Calculated properties

Compound; Space group; Case; Method; Remark; Result
iridium nickel germanide (IrNiGe2); P21/m; (010) surface, 7.2 Å thin film; DFT (PBEsol); -; density of states within about 0.2 eV of the Fermi level 0.561 states/eV per atom
CuPt-ordered Ga0.5Al0.5As; -; substitutional Cd impurity at the Ga site, site fraction 1/7; SevenNet-l3i5 (machine-learned potential); -; substitution energy 0.52 eV
Au-Ga compound AuGa; -; film with its surfaces parallel to the (001) planes, about 10 Å thick, with zinc in place of the outermost gallium; revPBE; -; work function 4.12 eV
Ti-Ta-Al compound TiTaAl2; Cmmm; substitutional Zr impurity at the Ta site, site fraction 1/9; DFT (PBEsol); -; "lattice constant a 5.617 Å; lattice constant b 8.176 Å; lattice constant c 2.818 Å; mean distance from the doped site to its 12 nearest neighbours 2.876 Å; change in volume per atom 0.908 %"
ordered Ta0.5Nb0.5P(010) slab; Pmm2; 8.3 Å thin film; DFT (PBEsol); -; surface energy 3.02 J/m²
magnesium zinc oxide (Mg5ZnO6); C2/m; (100) surface, 6.3 Å thin film; DFT (PBEsol); -; surface energy 1.00 J/m²
magnesium tin cadmium selenide (Mg2SnCdSe4); P4/mmm; -; DFT (PBEsol); -; "lattice constant a 4.004 Å; lattice constant c 11.27 Å"
palladium nickel silicide (PdNiSi4); R-3m; neutral interstitial Pd, 24 atoms per supercell, pure elements as reference; r2SCAN meta-GGA; doubtful: it includes the strain energy of another functional's geometry; formation energy 1.49 eV
Ca2NH; P-3m1; substitutional Si impurity at the N site, site fraction 1/9; SevenNet-l3i5 (machine-learned potential); -; substitution energy 3.47 eV
Ge3SSeTe; P3m1; substitutional Al impurity at the Ge site (next to 3 S and 3 Se), site fraction 1/12; LAK; doubtful: it includes the strain energy of another functional's geometry; substitution energy -0.37 eV
beta-GaAlO3; -; substitutional Pb impurity at the Ga site, Pb doping level: 16.7%; DFT (PBE); -; "lattice constant a 12.32 Å; lattice constant b 3.036 Å; lattice constant c 5.918 Å; mean distance from the doped site to its 4 nearest neighbours 2.155 Å; change in volume per atom 4.893 %"
Ru-Cu-Ag compound RuCuAg; I4mm; (100) surface, 6.6 Å thin film; DFT (PBEsol); -; density of states within about 0.2 eV of the Fermi level 0.762 states/eV per atom